DFT results

| crystal | symmetry | case | method | remark | net spin magnetic moment per cell [μ_B] | maximum atom-resolved spin moment [μ_B] |
|---|---|---|---|---|---|---|
| trigonal Ba3Cu2Mg2Sb4 | P-3m1, trigonal | Sn replacing Sb (4-fold site), 1 in 16 | HSE | doubtful | 0.000 | 0.000 |